B1 hafnium carbide by PBEsol -> density ρ 12.96 g/cm³, mean nearest-neighbor separation 2.303 Å, unit cell dimension a 4.605 Å, mean distance d$_{avg}$ of the 6 nearest atoms from the Hf site 2.303 Å; vs expt.: density 12.7 g/cm³ (cubic), a = 4.64 Å
HgZnI$_4$ in P-4m2, uniaxially strained by -2.4% along [100], zero transverse strain by PBE+D3(BJ) -> elastic strain energy 2.674 meV per atom, stress along the uniaxial loading direction (positive for tension) -0.972 GPa